When Ge2Si5 in C2/m is calculated with MVS, the calculated minimum direct energy gap is 1.032 eV. When SrMgP2O7 in C2 is calculated with r2SCAN, the GH is 49.99 GPa, the Young's modulus (Voigt–Reuss–Hill average) is 129.0 GPa, the highest zone-center phonon frequency of the computed cell is 1131 1/cm, the alloy formation enthalpy from the C2/m parent compounds Sr2P2O7 and Mg2P2O7 is 14.83 meV/atom, the Poisson's ratio (Voigt–Reuss–Hill average) is 0.290 and the polycrystalline longitudinal elastic wave velocity vl is 6.901 km s⁻¹. When a (110) slab of strontium vanadium oxide (Sr2V2O7) (with a thickness of about 12 Å, orientation given in the ordered crystal's own axes) is calculated with SOGGA, the calculated minimum direct energy gap is 3.371 eV. We ran r2SCAN on a (010) slab of intermetallic Ba3CaMg in Cmcm, No. 63 (12.1 Å thick) and found that its surface energy γ is 0.29 J m⁻².